{"compound": "wurtzite GaN", "space_group": "P63mc", "system": "F–vacancy defect pair (F_i–V_Ga), charge -1, spin 1/2, about C1 symmetry, nucleus: N with 4 Ga at 1.94 to 1.96 Å, 2.93 Å from the atom with the most spin", "method": "DD-PBE0 on HSE06 geometries", "isotropic ¹⁴N hyperfine coupling a [MHz]": 4.26, "axial ¹⁴N hyperfine coupling b (A∥ = a + 2b) [MHz]": 1.97, "quadrupole coupling eQVzz/h of ¹⁴N [MHz]": -0.12, "net spin on the atom (in its Voronoi cell) [electrons]": 0.034}
{"compound": "orthorhombic LaTe2", "space_group": "Pma2", "system": "r2SCAN structure, axes b < a < c", "method": "HSE06 + Boltzmann transport with a constant relaxation time", "remark": "the same calculation in r2SCAN missed its lab check on Hall coefficients for a constant mean free path; without dispersion, so weakly bound layers or chains may lie too far apart; its Fermi surface is small, so slight doping could change this greatly; so anisotropic that a polycrystal's value can lie far from the mean", "ordinary weak-field Hall coefficient at 295 K (negative if electron-like) (field along a) [×10⁻¹⁰ m³/C]": -1530, "ordinary weak-field Hall coefficient at 295 K (negative if electron-like) (field along b) [×10⁻¹⁰ m³/C]": -754, "ordinary weak-field Hall coefficient at 295 K (negative if electron-like) (field along c) [×10⁻¹⁰ m³/C]": 139, "ordinary weak-field Hall coefficient at 295 K (negative if electron-like) (averaged over directions) [×10⁻¹⁰ m³/C]": -715}
{"compound": "amorphous InGaZnO4 (cooled at 270 K/ps)", "system": "Ga atom (bonded to 4 O at 1.83 to 1.90 Å), defect-free, quenched sample 4", "method": "r²SCAN with semicore states", "remark": "such values missed their lab check; a learned potential made the glass", "quadrupole coupling C_Q of ⁷¹Ga [MHz]": 13.1}
{"compound": "NH2 adsorbed on α-cristobalite SiO2(101) with 2.4 OSiMe3 and 2.4 OH per nm²", "system": "coverage 0.61 per nm², intact", "method": "r²SCAN+rVV10", "remark": "not checked against measurements; one of several forms of this termination; at best metastable, as a reacted form is lower in r2SCAN+rVV10", "adsorption energy (negative if bound) [eV]": -0.64}
{"compound": "Si(100)-(2×1), with one Cl on each dimer atom", "system": "etch step (*Si)2GeCl2 + Cl2(g) → (*Si)GeCl3 + *SiCl (Cl2 breaking the Ge-Si back bond; once the site has reacted with 1 Cl2; Ge in place of the reacting Si atom), 1.18 nm² cell", "method": "RPBE//r²SCAN+rVV10", "remark": "r2SCAN+rVV10 missed its lab check on barriers; a lower path may exist; includes the strain of a crowded layer", "activation barrier (from the adsorbed state) [eV]": 1.20, "transition-state energy (relative to the separated reactants) [eV]": 1.29, "reverse barrier [eV]": 2.42, "overall barrier (largest rise from any state to a later one) [eV]": 1.29}
{"compound": "clean TiN (100) facet", "system": "reaction Mo(NMe2)4 → C8H23MoN4* + H* (by C-H scission, on the surface's metal atoms; Mo(NMe2)4 = tetrakis(dimethylamido)molybdenum) at a full inhibitor layer of acetylacetone (enol) (bound by Hacac → C5H7O2* + ½ H2; 3.4 per nm²), 1.78 nm² cell, gas at 10 Pa", "method": "transition-state theory on optB88-vdW//r²SCAN+rVV10", "remark": "not checked against measurements; from a constrained structure, not a true saddle; its electronic state is in doubt; the final products' energy is unknown; with estimated vibrations", "log10 of the net rate per site in s⁻¹, ignoring competing reactions (150 °C)": -40.7, "log10 of the net rate per site in s⁻¹, ignoring competing reactions (250 °C)": -34.2, "log10 of the net rate per site in s⁻¹, ignoring competing reactions (350 °C)": -29.8}
{"compound": "substitutional Si on the Ta site in amorphous Ta4N", "system": "mean over sites", "method": "DFT-r2SCAN", "remark": "not checked against measurements; a learned potential made the glass", "substitution energy (against bulk Si and bulk Ta) [eV]": 0.13}
{"compound": "*CHCCHO + *O → *CHCCO + *OH on Cu(111)", "method": "optB88-vdW//rev-vdW-DF2", "remark": "not checked against measurements", "reaction energy (each species adsorbed separately) [eV]": -0.17}
{"compound": "cyclo[CH(SiH2)CHCHCHCH](ads) on Mo3Si(110), Si-terminated", "method": "optB88-vdW//rev-vdW-DF2", "remark": "the same calculation in rev-vdW-DF2 missed its lab check", "formation energy (against SiH4(g), CH4(g) and H2(g)) [eV]": 4.32}
{"compound": "a-InGaZnO (In:Ga:Zn = 1:3:2)", "system": "96 O atoms, defect-free, quenched sample 4", "method": "DFT-r2SCAN", "remark": "such values missed their lab check; a learned potential made the glass", "mean size of the quadrupole coupling C_Q of ¹⁷O (over all) [MHz]": 4.43, "mean size of the quadrupole coupling C_Q of ¹⁷O (over the 69 bonded to 3 metals) [MHz]": 5.11, "mean size of the quadrupole coupling C_Q of ¹⁷O (over the 27 bonded to 4 metals) [MHz]": 2.67}
{"compound": "gaseous TiCl3(hfac)", "system": "hfac: hexafluoroacetylacetonato", "method": "PBE0-D3(BJ)", "dipole moment [D]": 3.30, "HOMO energy [eV]": -8.82, "calculated HOMO-LUMO gap [eV]": 4.82, "zero-point energy [kJ/mol]": 189.3, "standard entropy at 298 K [J/(mol K)]": 581, "harmonic wavenumber of the strongest infrared band [cm-1]": 1248}
{"compound": "a-InGaZnO (In:Ga:Zn = 3:1:1)", "system": "O atom (neighbours Zn at 1.96 Å (which has 4 O), Zn at 2.06 Å (4 O), In at 2.10 Å (6 O), In at 2.21 Å (7 O); H at 2.28 Å; 2.28 Å from the defect) at interstitial H (charge 0; as H on metal; nearest metals Zn at 1.7 Å, Zn at 2.0 Å, In at 2.9 Å, In at 3.0 Å and In at 3.2 Å)", "method": "LAK on r²SCAN geometries", "remark": "a learned potential made the glass; the structure isn't a minimum in HSE06; this form is never the stable one in HSE06", "isotropic ¹⁷O hyperfine coupling [MHz]": -33.3, "principal ¹⁷O hyperfine value (smallest in size) [MHz]": -19.2, "principal ¹⁷O hyperfine value (middle in size) [MHz]": -19.5, "principal ¹⁷O hyperfine value (largest in size) [MHz]": -61.3}
{"compound": "the gas-phase reaction [Ge(OH)2]2 → 2 Ge(OH)2", "method": "r²SCAN-D4//PBE0-D3(BJ)", "remark": "not checked against measurements", "dissociation enthalpy at 298 K [kJ/mol]": 94.4}
{"compound": "Br atom elimination from BrNO upon gas-phase electron capture to leave the NO⁻ anion", "method": "r²SCAN-D4//ωB97X-D3(BJ)", "remark": "not checked against measurements", "thermochemical threshold energy at 0 K [eV]": 1.22}
{"compound": "W(110) (clean surface)", "system": "reacted trisilylamine (split into H8NSi3 (on W) and H (on W)), coverage 0.88 per nm²", "method": "r²SCAN on r²SCAN+rVV10 geometries", "remark": "other products may be lower", "work function with the adsorbate [eV]": 4.56}
{"compound": "neutral S atom interacting with a neutral Pd atom in vacuum", "system": "lowest electronic state found, the interaction energy over the bare nuclei's repulsion", "method": "scalar-relativistic r²SCAN", "remark": "not checked against measurements", "screening function (1.2 Å apart)": 0.00417, "screening function (1.3 Å apart)": 0.00266, "screening function (1.4 Å apart)": 0.00159, "screening function (1.5 Å apart)": 0.000829, "screening function (1.6 Å apart)": 0.000284, "screening function (1.8 Å apart)": -0.000353}